Crystal	Space group	Theory	Result
NH4Na2I3	Imm2	r²SCAN+rVV10	V/N 23 Å3/atom
Sr3Ru(CN)4	P-1	r²SCAN+rVV10	crystallographic density D_x 3.79 g cm⁻³; E_compound − E_competing phases 87 meV atom⁻¹; E_coh per atom 5.85 eV atom⁻¹